First-principles data

When HfAl2F8 (space group C2/m) (on the lattice of HfGa2F8) is calculated with evGW0@r2SCAN, the calculated Eg (direct) is 6.777 eV.